formula & case & method & remark & result \\
\hline
CH$_{3}$CHCH$_{2}$* → CH$_{3}$CHCH* + H* on Ru(10$\bar{1}$5) & - & r2SCAN+rVV10//rev-vdW-DF2 & not checked against measurements & reaction energy at infinite separation of the adsorbed species -0.09 eV \\
the reaction Ir(chd)* + O* → Ir* + cyclo[CH(O)CHCH2CH2CHCH]* on Ir(211) & chd: 1,3-cyclohexadiene & optB88-vdW//rev-vdW-DF2 & this method puts whole depositions too far uphill & reaction energy at infinite separation of the adsorbed species 1.41 eV \\
low-density amorphous SiO$_{2}$ & reaction Si-O + H2O → Si-OH + H-O of one molecule with one Si-O bond, average of 3 typical bonds & rev-vdW-DF2 on r2SCAN+rVV10 geometries & the same calculation in r2SCAN+rVV10 missed its lab check on reaction energies; the glass is a bond-switching model & overall reaction energy from the free gas molecule and guest-free glass to the product (negative if downhill) 0.39 eV \\
Al(CH$_{3}$)ClF* → AlClF* + CH$_{3}$* on Al/Ir-terminated IrAl(110) & - & rev-vdW-DF2 & this method puts whole depositions too far uphill & reaction energy at infinite separation of the adsorbed species -0.13 eV \\
amorphous Si$_{3}$N$_{4}$, surface groups: 4.3 NH$_{2}$/nm² + 4.3 NH/nm² & reaction [C2H3O2]* + HfCp(NMe2)3 → NMe2* + [C2H3O2]Hf(C5H5)(NMe2)2 (HfCp(NMe2)3 = (cyclopentadienyl)tris(dimethylamido)hafnium) at a full inhibitor layer of acetic acid (bound by AcOH + NH2* → C2H3O2* + NH3; 4.3 per nm²), less one molecule per cell,, A = 1.16 nm² per cell & r2SCAN+rVV10 & not checked against measurements; its edge-sharing tetrahedra may be unusually reactive; one patch of a glass that a learned potential made; the separated products may be too high; the slab has a lower form & ΔE$_{r}$ for non-interacting reactants going to non-interacting products -0.90 eV \\
the reaction Rh(CH3CH(CH2)CH3)Cl2* + H* → RhCl2* + CH3CH(CH3)CH3* on Al/Rh-terminated RhAl(110) & - & r2SCAN+rVV10//rev-vdW-DF2 & this method puts whole depositions too far uphill & reaction energy at infinite separation of the adsorbed species -0.52 eV \\
amorphous InGaZnO$_{4}$ with no terminating surface groups & reaction BCl3 → BCl2* + Cl* (dissociative adsorption), in-plane supercell area of 1.16 nm² & HSE06-D3(BJ)//r2SCAN+rVV10 & not checked against measurements; one patch of a glass that a learned potential made & product energy relative to the isolated reactants -3.21 eV; reaction energy (from the separated reactants to the product, at the best site found) -3.39 eV \\
otherwise bare Si(111) (2×2) adatom surface & reaction Cl* + H* → HCl(g) (recombinative desorption) at an adatom and the nearest rest atom (Si-Cl and Si-H), A = 1.54 nm² per surface cell & r2SCAN+rVV10 & not checked against measurements & ΔE$_{rxn}$ (separated products) 2.68 eV; reaction energy to the adsorbed products, before desorption 2.28 eV; desorption energy of the gaseous product 0.40 eV \\
the reaction CH3CH(CH)NCH* → CH3CHCH* + HCN* on Al/Co-terminated CoAl(110) & - & rev-vdW-DF2 & not checked against measurements & reaction energy at infinite separation of the adsorbed species -0.81 eV \\
the reaction cyclo[CCHCHCHCH]* → CHCHCHCCH* on Cu(111) & - & optB88-vdW//rev-vdW-DF2 & not checked against measurements & reaction energy at infinite separation of the adsorbed species 0.81 eV \\
Ge(100)-(2×1) with two H per dimer, one on each dimer atom & reaction Ge-H* + PH3 → Ge-PH2* + H2, A = 1.28 nm² per cell & ωB97M-V//r2SCAN+rVV10 & not checked against measurements & reaction energy before product desorption, relative to the separated reactants -0.29 eV; ΔE$_{r}$ for non-interacting reactants going to non-interacting products -0.25 eV; desorption energy of the gaseous by-product 0.04 eV \\
*Al(CH$_{3}$)$_{2}$ClI → *Al(CH$_{3}$)$_{2}$I + *Cl on Al$_{3}$Ti(110) (Al-terminated) & - & rev-vdW-DF2 & this method puts whole depositions too far uphill; an adsorbate has partly split & reaction energy at infinite separation of the adsorbed species -0.01 eV \\
reaction Al(CH3CH(CH2)CH3)3Cl* + Cu* → Al(CH3CH(CH2)CH3)2Cl* + Cu(CH3CH(CH2)CH3)* on Al-terminated θ-CuAl2(001) & - & r2SCAN+rVV10//rev-vdW-DF2 & this method puts whole depositions too far uphill; the surface itself rearranges & reaction energy at infinite separation of the adsorbed species -0.30 eV \\
amorphous Al2O3 with 7.2 OH per nm² & reaction O-H* + BuCCH → O-(BuCCH·H)* (BuCCH = 1-hexyne), 1.11 nm² cell & HSE06-D3(BJ)//r2SCAN+rVV10 & not checked against measurements; includes a surface proton's move; one patch of a glass that a learned potential made; other bonds change too; the slab has a lower form & reaction energy before product desorption, relative to the separated reactants -0.96 eV \\
the reaction AlCl* → Al* + Cl* on Mo(110) & - & rev-vdW-DF2 & this method puts whole depositions too far uphill & reaction energy at infinite separation of the adsorbed species -0.35 eV \\
surface reaction AlCl3F* → AlCl3* + F* on the Al-terminated γ-TiAl(110) surface & - & rev-vdW-DF2 & this method puts whole depositions too far uphill & reaction energy at infinite separation of the adsorbed species 0.04 eV \\
H abstraction from adsorbed cyclopentadiene by the W(110) surface to form Cp(ads) and H(ads) & - & optB88-vdW//rev-vdW-DF2 & not checked against measurements & reaction energy at infinite separation of the adsorbed species -0.55 eV \\
PF$_{3}$* dissociation to PF$_{2}$* + F* on the NiAl(110) surface exposing both Al and Ni & - & optB88-vdW//rev-vdW-DF2 & not checked against measurements & reaction energy at infinite separation of the adsorbed species -0.19 eV \\
ScF3(100) at its fivefold site & ligand transfer F* + AlCl(CH3)2 → CH3* + AlFCl(CH3), which hands CH3 to a top Sc atom (originally bonded to 5 F), 1.62 nm² cell & ωB97M-V//r2SCAN+rVV10 & not checked against measurements; the product has a lower form & energy change of reaction, separated reactants to products after desorption 1.28 eV; product desorption energy 3.11 eV \\
surface reaction CH$_{3}$CH(CH$_{2}$)NC(CH$_{3}$)NCH(CH$_{3}$)CH$_{3}$(ads) + O(ads) → CH$_{3}$CH(CH)NC(CH$_{3}$)NCH(CH$_{3}$)CH$_{3}$(ads) + OH(ads) on Co(0001) & - & optB88-vdW//rev-vdW-DF2 & not checked against measurements & reaction energy at infinite separation of the adsorbed species 0.21 eV \\
the reaction SiO* → O* + Si* on Co/Si-terminated CoSi(100) & - & r2SCAN+rVV10//rev-vdW-DF2 & not checked against measurements; the slab's lower magnetic state isn't used & reaction energy at infinite separation of the adsorbed species 0.56 eV \\
amorphous HfO2 & reaction Hf-O + H2 → Hf-H + H-O of one molecule with one Hf-O bond, at one 2.2 Å bond picked as typical, with the attacked Hf bonded to 8 O, and the leaving O to 3 Hf at angles of 103° and 144° to the bond & r2SCAN+rVV10 & this method missed its lab check on reaction energies; a learned potential made the glass; other bonds change too; the search is unsure in glasses with a metal; the attacked bond doesn't fully break & overall reaction energy from the free gas molecule and guest-free glass to the product (negative if downhill) 2.05 eV \\
hydroxylated m-ZrO$_{2}$($\bar{1}$11), bridging OH coverage 4.5 nm⁻² & reaction [C4H9S]* + Ru(EtCp)2 → EtCp* + [C4H9S]Ru(EtCp)* (Ru(EtCp)2 = bis(ethylcyclopentadienyl)ruthenium) at a full inhibitor layer of butanethiol (bound by BuSH + OH* → C4H9S* + H2O; 3.0 per nm²), less one molecule per cell,, A = 1.33 nm² per cell & rev-vdW-DF2//r2SCAN+rVV10 & not checked against measurements; the separated products may be too high & ΔE$_{r}$ for non-interacting reactants going to non-interacting products 2.80 eV \\
SiHF* → SiH* + F* on the Mo/Si-terminated (110) surface of tetragonal MoSi$_{2}$ & - & optB88-vdW//rev-vdW-DF2 & not checked against measurements & reaction energy at infinite separation of the adsorbed species 0.24 eV \\